First-principles data

crystal  space group  method  remark  result
Ga₂Al₂PSb₃  P3m1  r²SCAN  doubtful: the gap is so narrow that the bands may be inverted  mh* (harmonic average over directions) 0.166 m_e
Al₂B₂AsP₃  Pm  AM05  -  mh* (harmonic average over directions) 0.436 m_e; excess enthalpy over a mechanical mixture of Pmn21 AlBP₂ and Pmn21 AlBAs₂ -14.14 meV per atom
Th₃S₃H₃IBr₂  Cm  MS0  doubtful  mh* (harmonic average over directions) 1.155 m_e
ordered HgSe₀.₅S₀.₅  Cmmm  HSE06  doubtful: the gap is so narrow that the bands may be inverted  mh* (harmonic average over directions) 0.052 m_e
K₂CaMgF₆  Fm3̄m  r²SCAN  doubtful  mh* (harmonic average over directions) 3.295 m_e
BiSbIn₂S₆  Pm  PBEsol  doubtful  mh* (harmonic average over directions) 0.852 m_e
Zn₂ScGa₃O₈  R3̄m  r²SCAN  -  mh* (harmonic average over directions) 1.505 m_e
Ra₂LaBiO₆  C2/m  r²SCAN  doubtful  mh* (harmonic average over directions) 4.121 m_e
AuInTe2  P1  r²SCAN  doubtful  mh* (harmonic average over directions) 0.516 m_e
Cs₂ZrCl₄Br₂  C2/m  r²SCAN  doubtful  mh* (harmonic average over directions) 2.929 m_e
In3AlSbAs3  Amm2  r²SCAN+rVV10  -  mh* (harmonic average over directions) 0.083 m_e
NaSrLaBr6  P3  r²SCAN  doubtful  mh* (harmonic average over directions) 2.138 m_e